Q: What does r2SCAN+rVV10 give for an isolated slab with 6 metal-atom layers built from bulk P21/c ZrO$_2$ in the (-111) orientation (2×1, no adsorbates, 2 Y_Zr + 1 V_O / 89 Å², dopants in the outermost cation layer) (remark: this method missed its lab check)?
A: The energy of segregation from the film centre (negative if exothermic) is -1.127 eV per Y.

Task: estimate the LDA on r2SCAN+rVV10 geometries result for an unsupported 6-cation-layer Hf$_{0.5}$Zr$_{0.5}$O$_2$ (101) slab cleaved from the tetragonal P42/nmc phase (indexed on a 3.6 × 3.6 × 5.2 Å cell, Hf and Zr in alternate planes, bare, doped with 1 Y for Hf and 1 interstitial H per 45 Å² cell, dopants in the outermost cation layer) (remark: the same calculation in r2SCAN+rVV10 missed its lab check; the doped film is only metastable with the dopants in the middle).
Answer: energy of segregation from the film centre (negative if exothermic) -2.165 eV per Y